Calculated properties

- rhombohedral potassium holmium oxide KHoO2 in R-3m: r²SCANh, of the electrons alone, at long wavelengths birefringence 0.127, refractive index 1.801
- rhombohedral barium niobium tungsten oxide Ba4Nb2WO12 in R3m: r²SCANh electronic permittivity 4.39, lowest optical vibration at Γ 61 cm⁻¹, highest vibration at Γ, with the longitudinal shift 896 cm⁻¹
- D019 InTi3 in P6_3/mmc: r²SCAN share of sunlight that a flat surface absorbs 44 %, transmittance of daylight through a film 10 nm thick 25 %, plasmonic quality −ε1/ε2 at 532 nm 0.00, reflectance at 532 nm 50 %
- BaSn2O3 in C2/c: r²SCAN magnetic moment 0.0 μB/atom
- orthorhombic bismuth gallium oxide Bi2Ga4O9 in P2_12_12, temperature: 900, bands: hse06, carriers: electrons, doping: 19: strained cells' levels (r²SCAN, without spin-orbit coupling) electrons' deformation potential 2.5 eV
- rock-salt NTi: r²SCAN magnetic moment 0.0 μB/atom
- Na2HgGeTe4 in I-4: r²SCAN magnetic moment 0.0 μB/atom
- Li2VF6 in P42/mnm, temperature: 300, mass of: Li, mass: 100.0: Boltzmann equation in r²SCAN+U, with Li's mass set to 100 (remark: without scattering by spins) lattice thermal conductivity along b at 300 K by the Boltzmann equation in r2SCAN+U, with one element's mass changed 1.56 W/(m K), lattice thermal conductivity along c at 300 K by the Boltzmann equation in r2SCAN+U, with one element's mass changed 1.28 W/(m K)